First-principles data

Within r2SCAN+D3(BJ), F₈IO₂Sb (space group P2₁/c, monoclinic) (at 4 GPa) is found to have a longest distance from F to its first shell of neighbours of 1.871 Å and a change in volume of -13.20 %.
Cd₂Mg₂Se₅Zn (space group P1, triclinic) (on the lattice of Mg2Cd2ZnS5) was studied in B1WC, where its calculated smallest direct gap equals 2.799 eV.
NbAu2Zn (space group Fm-3m) (on the lattice of NbRh2Zn) was studied in DFT-r2SCAN, where its calculated band gap equals 0.00 eV.
IrV₅ (space group Cmmm, orthorhombic) (at 2 GPa) was studied in PET-OMat-S (machine-learned potential), where its volume equals 13.4 Å³/atom.
HLiSeZn (space group R-3m, rhombohedral) was studied in DFT-PBEsol, where its hole mass (harmonic mean over directions) equals 0.479 m_e.
HfSe₂Te₂V (space group P3m1, trigonal) was studied in rev-vdW-DF2, where its volume equals 24.8 Å³/atom.
Pt3Ag7 (space group C2/m) was studied in EAM (force field), where its volume equals 15.8 Å³/atom.
Within N12, CoNi3 (space group P-6m2) (+1% biaxial strain in the (0001) plane) is found to have a net magnetic moment of 0.83 μB/atom. Experimentally, unstrained CoNi3 (Fm-3m) has a saturation moment per atom of 0.9 μB (extrapolated to 0 K and infinite field, magnetic induction).
Within DFT-HSE06, Co₄NiRu (space group C2/m, monoclinic) is found to have a calculated band gap of 0.00 eV.
Ba₂Ni₃Pt (space group R-3m, rhombohedral) was studied in DFT-PBEsol, where its volume equals 18.0 Å³/atom.
NiAs-type BaO (space group P6₃/mmc, hexagonal) (-3% biaxial strain in the (10-10) plane) was studied in rigid-ion Morse (force field), where its volume equals 20.2 Å³/atom.
Zr2TaMn3 (space group P4/mmm) was studied in WC (remark: doubtful), where its net magnetic moment equals 0.13 μB/atom.